Compound  Space group  Case  Functional  Remark  Result
copper(II) tantalate (CuTa2O6)  P-1  (100) facet, 14.6 Å film  r2SCAN+rVV10  not the ground state; doubtful: it includes the strain energy of another functional's geometry  surface energy 1.11 J/m²
HgCd2SSe2(010) slab  Cmc21  7.4 Å film  PBEsol  -  ionization energy 5.64 eV
Pt8La2P  Cm  neutral La antisite on the Pt site (La_Pt) (site 2 of 5), 33-atom cell, from the pure elements  PET-MAD-S 1.6 (machine-learned potential)  -  formation energy 2.33 eV
ZrSn4S10  -  P substituting for S (site 2 of 5) in a sheet, 1 in 20  TM  doubtful  electron affinity 5.94 eV